Calculated properties

trigonal Lu2TlAsSe2 (P-3m1, no. 164) / DFT-r2SCAN / net spin moment 0.00 Bohr magnetons per atom
monoclinic V2Hf5O13 (C2/m, no. 12) / DFT-PBE / net spin moment 0.00 Bohr magnetons per atom
tetragonal AlBa2LiGe2 (P-4m2, no. 115) / DFT-PBE / net spin moment 0.00 Bohr magnetons per atom
orthorhombic FeCrScSi2 (Pbcm, no. 57) / DFT-r2SCAN / net spin moment 0.00 Bohr magnetons per atom